LAK gives C on O's site in a stack of monoclinic HfO2(001) between TiN(111) electrodes (1.4 Å from the electrode's outer plane at interface 1, at a site bonded to 2 Hf + 1 Ti, 6.3×10¹³ per cm²) (remark: one site in one model; the defect moves or rebonds away from this site; only its sign was checked against measurements) a shift of the electron barrier (positive if the effective work function rises) of -0.04 eV. HSE06 ΔSCF on r2SCAN+rVV10 geometries predicts that a surface O atom (bonded to 2 Ga, and to Si of the adsorbate; 0.6 Å below the adsorbate-free surface's top heavy atom) beside the adsorbed product of the step O-H* + Si2Cl6 → O-Si(SiCl3)Cl2* + HCl (SiCl3 = trichlorosilyl) on hydroxylated β-Ga₂O₃(010) at a terminal OH coverage of 5.8 nm⁻² and a bridging OH coverage of 5.8 nm⁻² (adsorbed at a surface density of 0.73 × 10¹⁴ per cm²) (remark: its lab check passed, but had no case like this; the product may have lower forms) has a core-level O 1s binding energy (from the vacuum level of the adsorbate-free surface, calibrated to one measured line) of 536.27 eV and a core-level O 1s binding-energy shift (relative to the substrate's own line) of 0.51 eV. r2SCAN+rVV10 predicts that the etch step (*Si)2(*SiH)Si• + XeF2(g) → (*Si)2(*SiH)SiF + XeF(g) (the dangling bond taking F from XeF2) on Si(100)-(2×1):H with one H per dimer atom (A_cell = 1.18 nm²) (remark: its k-points omit Γ, so the gap may be too wide) has a highest occupied level of the slab (before the step, relative to vacuum) of -5.10 eV and a lowest unoccupied level of the slab (before the step, relative to vacuum) of -3.97 eV. r2SCAN+rVV10//rev-vdW-DF2 gives the reaction Si3H8* → SiH3SiH2SiH2* + H* on Si-terminated MnP-type RhSi(011) (axes b < a < c) precovered with 4.4 PF3 per nm² (1.58 nm² cell) (remark: the same calculation in rev-vdW-DF2 missed its lab check on clean surfaces' barriers; the saddle has no imaginary mode on a rigid slab; any barrier to entering the layer is left out; the top lies below the separated reactants or products) an energy of the transition state relative to the gas-phase reactant of -0.50 eV. PBEsol on HSE06 geometries predicts that Si on Hf's site next to Ta on Hf's site in monoclinic HfO2 (space group P21/c) (charge 0, spin 1/2, about C1 symmetry, nucleus: Si with 3 O at 1.67 to 1.70 Å, part of the defect and with the most spin) has a net spin on the atom (in its Voronoi cell) of 0.553 electrons. optB88-vdW//rev-vdW-DF2 gives the dissociation step N₂H₄(ad) → 2 NH₂(ad) on Ir(111) initially covered with 3.1 × 10¹⁴ acac per cm² (1.61 nm² cell, acac: acetylacetonate) (remark: the same calculation in rev-vdW-DF2 missed its lab check on clean surfaces' barriers; the layer rearranges into a lower form than its reference; the layer has a lower arrangement that the search missed; the search may have missed a lower arrangement of the layer) a reverse activation barrier from the separately adsorbed products of 0.57 eV. GGA-PBEsol gives the band of the O-C stretch of CH2 bonded to C and O (mixed with the rock of CH3 bonded to C; the 2nd highest in wavenumber of 3 such; one mode per cell) at the reacting site after the step O-H* + Hf(OEt)4 → O-Hf(OEt)3* + EtOH on α-cristobalite SiO₂(101) surface with 4.9 single silanol groups per nm² (1.6 nm² per periodic cell) (remark: the product may have lower forms) a mean length of the stretching bonds of 1.412 Å. r2SCAN+rVV10 gives the reaction O-H* + O-Hf(NEtMe)3* → (O)2Hf(NEtMe)2* + HNEtMe (later ligand exchange; following O-H* + Hf(NEtMe)4 → O-Hf(NEtMe)3* + HNEtMe; the grafted Hf is bonded to one O and one OH of the surface) on amorphous Ta2O5 with 4.7 OH per nm² (1.27 nm² cell) (remark: this method missed its lab check on barriers; may be largely strain; one patch of a glass that a learned potential made) an activation barrier (from an intermediate) of 0.08 eV, a reverse barrier (from the adsorbed products) of 1.22 eV and an overall barrier (largest rise from any state to a later one, desorption included) of 0.96 eV.